Simulation summary

Pb₄Cd₂O₄BrCl₃ [P1, #1] was studied in rVV10, where its average electron effective mass equals 0.49 m₀.

CH₃Br [Cmc2₁, #36] was studied in HSE06+D3, where its average electron effective mass equals 0.75 m₀.

Within r2SCAN+D3(BJ), C₆H₂Cl₂N₂O [P2₁2₁2₁, #19] is found to have an average electron effective mass of 4.50 m₀.

Within PBEsol, SrNiO₃ [P6₃mc, #186] ((112̄0) plane strained biaxially by -2.25%) (remark: doubtful) is found to have an average electron effective mass of 1.28 m₀.

Hf4SnS3Se7 [P3m1] was studied in r2SCAN+D3(BJ), where its average electron effective mass equals 0.51 m₀.

Within PBEsol+D3, Cs3SO4F [P-43m] is found to have an average electron effective mass of 0.45 m₀.

Within PBEsol, Sb₄Ta₂O₁₁ [P1̄, #2] (remark: doubtful: two programs disagree under PBEsol) is found to have an average electron effective mass of 1.09 m₀.

Within rVV10, Pb4Sb6S13 [P1] (at 1 GPa) is found to have an average electron effective mass of 0.38 m₀.